With MACE-MPA-0 (machine-learned potential), we obtain for Cu₂AgIr₃ (P3m1) a C44 of 52.36 GPa, a ν_H of 0.328, a v_L (polycrystal) of 4.499 km s⁻¹, a v_t (polycrystal) of 2.275 km s⁻¹ and an elastic-constant Debye temperature T_D of 313.1 K.
With r2SCAN+D3(BJ), we obtain for WMo2VSe8 (P3m1) a C44 of 15.18 GPa, a largest atomic spin magnetic moment of 1.080 μB and a ν_H of 0.223.
With PET-OMat-S (machine-learned potential), we obtain for GeSi₈C (R3m) a C44 of 55.74 GPa, a ν_H of 0.239, a hardness (Vickers, empirical estimate) of 8.590 GPa, a v_L (polycrystal) of 7.754 km s⁻¹, a v_t (polycrystal) of 4.542 km s⁻¹ and an elastic-constant Debye temperature T_D of 565.6 K.
Calculations on ZnSc₃ (Pm3̄m) with r²SCAN yield a C44 of 44.73 GPa, a ν_H of 0.252, a v_L (polycrystal) of 5.322 km s⁻¹, a v_t (polycrystal) of 3.064 km s⁻¹ and an elastic-constant Debye temperature T_D of 366.1 K.
Calculations on barium lutetium tantalate (P4/mmm) with MACE-MPA-0 (machine-learned potential) yield a C44 of 69.91 GPa, a ν_H of 0.250, a v_L (polycrystal) of 5.599 km s⁻¹, a v_t (polycrystal) of 3.232 km s⁻¹ and an elastic-constant Debye temperature T_D of 431.2 K.
With SevenNet-0 (machine-learned potential), we obtain for Al₄CuRu₂ (R3̄m) a C44 of 35.93 GPa, a ν_H of 0.375, a v_L (polycrystal) of 5.716 km s⁻¹, a v_t (polycrystal) of 2.556 km s⁻¹ and an elastic-constant Debye temperature T_D of 356.1 K.
With MACE-MPA-0 (machine-learned potential), we obtain for CsSmO2 (R-3m) a C44 of 21.44 GPa, a ν_H of 0.268, a v_L (polycrystal) of 4.248 km s⁻¹, a v_t (polycrystal) of 2.393 km s⁻¹ and an elastic-constant Debye temperature T_D of 291.4 K.
With PET-OMat-S (machine-learned potential), we obtain for NiFe₆Ge (P4/mmm) (remark: doubtful: it relaxed to a cell whose proportions differ from the given one's by over 8%) a C44 of 103.9 GPa, a ν_H of 0.358, a v_L (polycrystal) of 5.037 km s⁻¹, a v_t (polycrystal) of 2.366 km s⁻¹ and an elastic-constant Debye temperature T_D of 349.4 K.
With MACE-MPA-0+D3(BJ) (machine-learned potential), we obtain for K2O (R-3m) a C44 of 6.51 GPa, a ν_H of 0.381, a v_L (polycrystal) of 3.667 km s⁻¹, a v_t (polycrystal) of 1.609 km s⁻¹ and an elastic-constant Debye temperature T_D of 192.2 K.
Calculations on In₂Co (Fm3̄m) (in the PdIn₂ lattice) with GGA-PBEsol yield a C44 of 28.63 GPa, a largest atomic spin magnetic moment of 0.000 μB, a ν_H of 0.248, a v_L (polycrystal) of 3.501 km s⁻¹, a v_t (polycrystal) of 2.026 km s⁻¹ and an elastic-constant Debye temperature T_D of 241.1 K.
Calculations on In₄HgP₄Se (R3m) with PET-OMat-S (machine-learned potential) yield a C44 of 22.12 GPa, a ν_H of 0.292, a v_L (polycrystal) of 4.130 km s⁻¹, a v_t (polycrystal) of 2.238 km s⁻¹ and an elastic-constant Debye temperature T_D of 247.2 K.
With MACE-MPA-0 (machine-learned potential), we obtain for Fe4Pd3 (I4/mmm) a C44 of 89.57 GPa, a ν_H of 0.327, a v_L (polycrystal) of 5.068 km s⁻¹, a v_t (polycrystal) of 2.571 km s⁻¹ and an elastic-constant Debye temperature T_D of 358.0 K.
With r²SCAN, we obtain for PtCs₂TeO₆ (P3̄m1) a C44 of 2.47 GPa and a ν_H of 0.330.
Calculations on NbSr₂O₄ (I4/mmm) with MACE-MPA-0 (machine-learned potential) yield a C44 of 41.12 GPa, a ν_H of 0.311, a v_L (polycrystal) of 5.947 km s⁻¹, a v_t (polycrystal) of 3.115 km s⁻¹ and an elastic-constant Debye temperature T_D of 420.6 K.
Calculations on Ni₃Co₆NbTi₂ (R3m) with SevenNet-l3i5 (machine-learned potential) yield a C44 of 50.13 GPa, a ν_H of 0.360, a v_L (polycrystal) of 5.526 km s⁻¹, a v_t (polycrystal) of 2.588 km s⁻¹ and an elastic-constant Debye temperature T_D of 381.0 K.
Calculations on MnAg₂TeO₆ (R3) with SevenNet-0+D3(BJ) (machine-learned potential) yield a C44 of 3.30 GPa and a ν_H of 0.425.
With EAM (force field), we obtain for Ni₉PdFe₂ (P4/mmm) a C44 of 107.5 GPa, a ν_H of 0.316, a v_L (polycrystal) of 5.232 km s⁻¹, a v_t (polycrystal) of 2.716 km s⁻¹ and an elastic-constant Debye temperature T_D of 402.2 K.
With r²SCAN, we obtain for B2 FeRh (in the RhGa lattice) a C44 of 97.39 GPa, a largest atomic spin magnetic moment of 3.388 μB, a ν_H of 0.323, a v_L (polycrystal) of 5.628 km s⁻¹, a v_t (polycrystal) of 2.877 km s⁻¹ and an elastic-constant Debye temperature T_D of 402.3 K. In the lab, unstrained FeRh (ordered, Pm-3m) shows an ordered moment of 3.1 μB (for Fe, ferromagnetic phase, approximate).
With GGA-PBEsol, we obtain for sodium hexafluorohafnate (P3̄1m) a C44 of 35.43 GPa, a ν_H of 0.276, a v_L (polycrystal) of 4.112 km s⁻¹, a v_t (polycrystal) of 2.286 km s⁻¹ and an elastic-constant Debye temperature T_D of 315.7 K.
With MACE-MPA-0 (machine-learned potential), we obtain for Mo2CrRhN (P4/mmm) a C44 of 88.95 GPa, a ν_H of 0.336, a v_L (polycrystal) of 6.380 km s⁻¹, a v_t (polycrystal) of 3.175 km s⁻¹ and an elastic-constant Debye temperature T_D of 452.6 K.
Calculations on W2CoAl3 (R-3m) with EAM (force field) (remark: doubtful: it relaxed to a cell whose proportions differ from the given one's by over 8%) yield a C44 of 61.40 GPa, a ν_H of 0.349, a v_L (polycrystal) of 5.344 km s⁻¹, a v_t (polycrystal) of 2.575 km s⁻¹ and an elastic-constant Debye temperature T_D of 347.2 K.
With PET-OMat-S (machine-learned potential), we obtain for La2CoPtGa4Al8 (I4/mmm) a C44 of 55.45 GPa, a ν_H of 0.254, a v_L (polycrystal) of 5.140 km s⁻¹, a v_t (polycrystal) of 2.953 km s⁻¹ and an elastic-constant Debye temperature T_D of 367.1 K.
Calculations on CuV₄Te₈ (F4̄3m) with r²SCAN yield a C44 of 22.83 GPa, a largest atomic spin magnetic moment of 1.879 μB, a ν_H of 0.302, a v_L (polycrystal) of 3.567 km s⁻¹, a v_t (polycrystal) of 1.901 km s⁻¹ and an elastic-constant Debye temperature T_D of 214.9 K.
With BLYP, we obtain for Au₂Ge (Fm3̄m) (in the Au₂Si lattice) a C44 of 6.01 GPa, a ν_H of 0.465, a v_L (polycrystal) of 2.987 km s⁻¹, a v_t (polycrystal) of 0.768 km s⁻¹ and an elastic-constant Debye temperature T_D of 95.97 K.
With SevenNet-0 (machine-learned potential), we obtain for Co5Cu3 (R-3m) a C44 of 40.80 GPa, a ν_H of 0.354, a v_L (polycrystal) of 5.044 km s⁻¹, a v_t (polycrystal) of 2.396 km s⁻¹ and an elastic-constant Debye temperature T_D of 356.7 K.
Calculations on TaPbNO₂ (P4/mmm) with SevenNet-l3i5 (machine-learned potential) yield a C44 of 88.96 GPa, a ν_H of 0.281, a v_L (polycrystal) of 5.607 km s⁻¹, a v_t (polycrystal) of 3.097 km s⁻¹ and an elastic-constant Debye temperature T_D of 430.6 K.
With SevenNet-0 (machine-learned potential), we obtain for molybdenum mononitride (P6₃/mmc) a C44 of 115.2 GPa, a ν_H of 0.346, a v_L (polycrystal) of 7.504 km s⁻¹, a v_t (polycrystal) of 3.643 km s⁻¹ and an elastic-constant Debye temperature T_D of 561.5 K.
With LDA, we obtain for SnPb₅Se₃S₃ (P4/mmm) a C44 of 19.86 GPa, a ν_H of 0.265, a v_L (polycrystal) of 3.664 km s⁻¹, a v_t (polycrystal) of 2.071 km s⁻¹ and an elastic-constant Debye temperature T_D of 232.8 K.
Calculations on TaPdNi2 (P4/mmm) with r²SCAN yield a C44 of 126.6 GPa.
With PET-OMAD-S (machine-learned potential), we obtain for Al₃PAs₂ (P3̄m1) a C44 of 60.77 GPa, a ν_H of 0.314, a v_L (polycrystal) of 5.942 km s⁻¹, a v_t (polycrystal) of 3.093 km s⁻¹ and an elastic-constant Debye temperature T_D of 398.4 K.
With r²SCAN, we obtain for RuH₃ (Pm3̄m) a C44 of 70.20 GPa, a ν_H of 0.303, a v_L (polycrystal) of 7.062 km s⁻¹, a v_t (polycrystal) of 3.756 km s⁻¹ and an elastic-constant Debye temperature T_D of 706.9 K.
With SevenNet-l3i5 (machine-learned potential), we obtain for Pd₉CrTa₂ (P4/mmm) a C44 of 69.70 GPa, a ν_H of 0.340, a v_L (polycrystal) of 4.448 km s⁻¹, a v_t (polycrystal) of 2.189 km s⁻¹ and an elastic-constant Debye temperature T_D of 293.6 K.